AlGaS2Se [Cmc21], +0.8% biaxial strain in the (010) plane by HSE06+D3 → calculated bandgap energy 3.22 eV
Sn₂In₅ [C2/m], +1.5% strain along the [100] axis, no transverse cell relaxation by PBEsol → energy relative to the unstrained structure 0.794 meV/atom, uniaxial tensile stress (negative in compression) 1.167 GPa